Computed values

Compound & System & Method & Remark & Infrared intensity per cell for polarization perpendicular to the surface [km/mol] \\
\hline
hydroxylated (101) face of α-cristobalite SiO2 with 4.9 OH nm⁻² present as single silanols & band of the symmetric Mo-Cl stretch of Cl bonded to Mo (one mode per cell) at the reacting site before the step O-MoCl4* + H2O → O-MoCl3(OH)* + HCl (earlier: MoCl5 binds at O-H and loses Cl as HCl), 1.6 nm² cell & r²SCAN+rVV10 & not checked against measurements; less sure, as it couples to atoms that were held & 19 \\
clean Si(001)-2×1 & band of the symmetric Si-H stretch of SiH2 bonded to C and Si (one mode per cell) at the reacting site after the step Si2H6(g) → Si2H5* + H* (at the two atoms of one dimer (bare Si and bare C)), 2.4 nm² cell & r²SCAN+rVV10 & not checked against measurements; this method's intensities are noisy on Si and Ge, and weak ones by twofold or more; the product may have lower forms & 17 \\